Computed values

With transition-state theory on optB88-vdW//r2SCAN+rVV10 (no better than guessing on published processes), we obtain for the initial uptake of (diisopropylamino)silane after the inhibitor aniline (100 Pa; a full layer wherever it stays) on bare Ru(0001) versus amorphous SiO2 with 4.1 OH per nm² (precursor at 10 Pa) (remark: r2SCAN+rVV10 missed its lab check on sticking probabilities; first steps on ideal surfaces, not a film's selectivity; one patch of a glass that a learned potential made; the reference surface relaxed to a lower form; the slab has a lower form; this approach missed its lab check on selectivity; uptake on Ru(0001) may be too high) a log10 of the uptake rate ratio of Ru(0001) to SiO2 at 150 °C of 0.0, a log10 of the uptake rate ratio of Ru(0001) to SiO2 at 250 °C of 0.0 and a log10 of the uptake rate ratio of Ru(0001) to SiO2 at 350 °C of 0.1.